Simulation summary

FeCo₄Al intermetallic (space group P3m1) was studied in r2SCAN, where its modulus of elasticity in shear equals 106 GPa and its modulus of elasticity in tension equals 268 GPa.
Within r2SCAN+rVV10, Ag₈In₇TcTe₈Se₈ (space group C2) is found to have a modulus of elasticity in shear of 13 GPa and a modulus of elasticity in tension of 35 GPa.
Within r2SCAN, Ti3MoIr (space group I4mm) is found to have a modulus of elasticity in shear of 40 GPa and a modulus of elasticity in tension of 112 GPa.
LuGa(BO₃)₂ (space group R3̄) was studied in r2SCAN, where its modulus of elasticity in shear equals 88 GPa and its modulus of elasticity in tension equals 228 GPa.
Within r2SCAN, Ni₄PdPt₃ intermetallic (space group P4mm) is found to have a modulus of elasticity in shear of 92 GPa and a modulus of elasticity in tension of 243 GPa.
Ni₅ZrO₄(BO₃)₂ (space group Pnma) was studied in r2SCAN, where its modulus of elasticity in shear equals 77 GPa and its modulus of elasticity in tension equals 202 GPa.
Within r2SCAN, NaBi₅O₈ (sodium bismuth oxide) (space group P1̄) is found to have a modulus of elasticity in shear of 16 GPa and a modulus of elasticity in tension of 40 GPa.
Within r2SCAN, MnGaGe (space group P4/nmm) is found to have a modulus of elasticity in shear of 44 GPa and a modulus of elasticity in tension of 110 GPa.
Ca2Ir2O7 (space group Fd-3m) was studied in r2SCAN+rVV10, where its modulus of elasticity in shear equals 90 GPa and its modulus of elasticity in tension equals 231 GPa.
Within r2SCAN, NbFeB3 (space group Cmcm) is found to have a modulus of elasticity in shear of 207 GPa and a modulus of elasticity in tension of 488 GPa.
Within r2SCAN, Sc₁₂Cu₅Sn intermetallic (space group Immm) is found to have a modulus of elasticity in shear of 39 GPa and a modulus of elasticity in tension of 99 GPa.
Within r2SCAN, ZrTa₃C₄ (zirconium tantalum carbide) (space group I4/mmm) is found to have a modulus of elasticity in shear of 222 GPa and a modulus of elasticity in tension of 538 GPa.